Simulation summary

We ran r2SCAN on tetragonal SnZr2 (space group I4/mcm) and found that its N(E) within ~0.2 eV of E_F is 0.409 states/eV per atom.